Simulation summary

Cr2InS4 (I41/amd), Cu substituting for Cr, 1 in 8 | DFT (r2SCAN) | electronic DOS in a window of about ±0.4 eV centered on the Fermi energy 0.298 states/eV per atom | electron spin polarization in an energy window around EF 70.25 % | total magnetization of the cell 22.25 Bohr magnetons | maximum local spin moment 3.166 Bohr magnetons
TaWMo4P6 (P1), neutral P vacancy (site 1 of 2), 36-atom cell | DFT (PBEsol) | electronic DOS in a window of about ±0.4 eV centered on the Fermi energy 0.505 states/eV per atom
Zr2Ir2CoNiAl2 (P-4m2, No. 115), Va_Zr[0] defect, cell size N_atoms = 32 | DFT (r2SCAN) (remark: doubtful) | electronic DOS in a window of about ±0.4 eV centered on the Fermi energy 0.475 states/eV per atom | electron spin polarization in an energy window around EF 16.23 % | total magnetization of the cell 2.69 Bohr magnetons | maximum local spin moment 1.512 Bohr magnetons
Nb6FeSn2 (P31m, No. 157) | HISS | electronic DOS in a window of about ±0.4 eV centered on the Fermi energy 0.411 states/eV per atom
V14MoIr (P4/mmm, No. 123) | HISS | electronic DOS in a window of about ±0.4 eV centered on the Fermi energy 1.044 states/eV per atom
C38-type MnAlGe, Sn_Ge defect, 12.5% Sn substitution | hybrid DFT (HSE06) | electronic DOS in a window of about ±0.4 eV centered on the Fermi energy 0.296 states/eV per atom | electron spin polarization in an energy window around EF -15.95 % | total magnetization of the cell 28.88 Bohr magnetons | maximum local spin moment 3.902 Bohr magnetons
ScNi8Au3 (R3m, No. 160) | hybrid DFT (HSE06) (remark: doubtful: the average over energy may be far from the value at the Fermi level itself, and can even change the other way) | electronic DOS in a window of about ±0.4 eV centered on the Fermi energy 0.588 states/eV per atom
La2CuO4 (Cmce, No. 64), S_O defect (6-fold site), 1 out of 16 | DFT (PBEsol) | electronic DOS in a window of about ±0.4 eV centered on the Fermi energy 0.155 states/eV per atom
Co2AlGe (P4/mmm, No. 123) | r²SCAN+rVV10 | electronic DOS in a window of about ±0.4 eV centered on the Fermi energy 0.473 states/eV per atom
Sc3Cu7Zn2 (R-3m, No. 166), Ag_Cu defect (7-fold site), 4.76% Ag substitution | vdW-DF2 | electronic DOS in a window of about ±0.4 eV centered on the Fermi energy 0.736 states/eV per atom
YPd4P2 (P42/mnm, No. 136), Va_Pd[0] defect, cell size N_atoms = 28 | DFT (PBEsol) | electronic DOS in a window of about ±0.4 eV centered on the Fermi energy 0.577 states/eV per atom
MoVSe2Te2 (P3m1) | WC | electronic DOS in a window of about ±0.4 eV centered on the Fermi energy 0.308 states/eV per atom | electron spin polarization in an energy window around EF -24.28 % | maximum local spin moment 0.805 Bohr magnetons
Ca2Cr3O8 (C2/m, No. 12) | vdW-DF-cx | electronic DOS in a window of about ±0.4 eV centered on the Fermi energy 0.446 states/eV per atom | electron spin polarization in an energy window around EF 99.98 % | maximum local spin moment 2.024 Bohr magnetons
Y6Cu4AgAu (I4/mmm, No. 139) | r²SCAN+SOC | electronic DOS in a window of about ±0.4 eV centered on the Fermi energy 0.620 states/eV per atom
VFeCo4B8 (C2/m, No. 12) | DFT (r2SCAN) | electronic DOS in a window of about ±0.4 eV centered on the Fermi energy 0.346 states/eV per atom | electron spin polarization in an energy window around EF 6.85 % | maximum local spin moment 2.382 Bohr magnetons | E_mix (ref. FeCo2B4 and VCo2B4, both Immm) 4.878 meV per atom
CsTlTcFCl5 (Imm2) | optB88-vdW (remark: doubtful: the average over energy may be far from the value at the Fermi level itself, and can even change the other way) | electronic DOS in a window of about ±0.4 eV centered on the Fermi energy 0.893 states/eV per atom